Task: estimate the optB86b-vdW result for a bilayer of boron phosphide on WSSe (Se-W-S from the bottom) sliding from AbA Ba to AbA Cb stacking (bottom-up stacking notation, uppercase anions, strained into a commensurate 1×1 cell) (remark: not checked against measurements).
Answer: lattice const. 3.221 angstrom, change in the potential step ΔV = V(vacuum above) − V(vacuum below) 156.6 mV and switchable 2D polarization (half the absolute change in out-of-plane dipole moment per unit area) 0.693 pC/m

Task: estimate the r²SCAN+rVV10 result for a bilayer of WSiGeN4 (N-Ge-N-W-N-Si-N from the bottom) on WSi2N4 sliding from AbBcBbA BaAcAaB to AbBcBbA CbBaBbC stacking (bottom-up stacking notation, uppercase anions, strained into a commensurate 1×1 cell) (remark: not checked against measurements).
Answer: lattice const. 2.919 angstrom, isotropic in-plane strain imposed on the WSi2N4 layer 0.82 %, biaxial strain of the WSiGeN4 (N-Ge-N-W-N-Si-N from the bottom) layer -0.88 %, magnitude of the dipole-induced potential step across an isolated WSiGeN4 layer on this lattice 0.553 V, change in the potential step ΔV = V(vacuum above) − V(vacuum below) -84.4 mV and switchable 2D polarization (half the absolute change in out-of-plane dipole moment per unit area) 0.373 pC/m

Q: What does optB86b-vdW give for a parallel bilayer of H-WTe2 on GaS sliding from AbbA BcB to AbbA CaC stacking (bottom-up stacking notation, uppercase anions, strained into a commensurate 1×1 cell) (remark: not checked against measurements)?
A: The lattice const. is 3.559 angstrom, the change in the potential step ΔV = V(vacuum above) − V(vacuum below) is 64.4 mV and the switchable 2D polarization (half the absolute change in out-of-plane dipole moment per unit area) is 0.285 pC/m.

Task: estimate the optB86b-vdW result for the bilayer of WSSe (S-W-Se from the bottom) over WSSe (Se-W-S from the bottom) along the sliding path from AbA BcB to AbA CaC (out-of-plane pressure of 2 GPa, stacking labeled bottom to top, anions in uppercase) (remark: not checked against measurements).
Answer: unit-cell parameter frozen at the single-layer value 3.232 angstrom, change in the potential step ΔV = V(vacuum above) − V(vacuum below) 200.6 mV, switchable 2D polarization (half the absolute change in out-of-plane dipole moment per unit area) 0.888 pC/m, C11 component of the monolayer's 2D stiffness tensor 138.3 N/m and C12 component of the monolayer's 2D stiffness tensor 26.7 N/m